orthorhombic LaSmAl2O6 [Pmn21, orthorhombic] by r2SCAN meta-GGA (remark: 4f levels left out) -> computed E_g (direct) 4.48 eV
elpasolite Cs2NaInCl6, (1 0 0) slab by r²SCAN+rVV10 -> E_surf 0.3 J/m²